Simulation summary

compound  system  method  remark  chemisorption or physisorption energy (negative if bound) [eV]
SiH2Cl2 on the Si-terminated (10-12) surface of TaSi2 precovered with 7.9 Br/nm²  surface cell area 1.53 nm²  r2SCAN+rVV10//rev-vdW-DF2  the same calculation in rev-vdW-DF2 missed its lab check on clean surfaces; the surface itself rearranges; an adsorbed state may be short-lived; it may split as it lands; the layer has a lower arrangement that the search missed; may include a further rebuilding of the surface  -0.33
AlCl3 adsorbed on Al/Rh-terminated RhAl(110) precovered with 3.0 PF3 per nm²  1.01 nm² cell  rev-vdW-DF2  this method missed its lab check on clean surfaces  -1.88
HI* on Si-terminated PtSi(011) (b < a < c) at a preadsorbed I coverage of 6.3 nm⁻²  surface cell area 1.58 nm²  RPBE//rev-vdW-DF2  the same calculation in rev-vdW-DF2 missed its lab check on clean surfaces; the surface itself rearranges  0.05
SiH3Cl adsorbed on an IrSi(011) slab (axes b < a < c), Si-terminated and precovered with 7.6 Si per nm²  surface cell area 1.57 nm²  rev-vdW-DF2  this method missed its lab check on clean surfaces  -0.40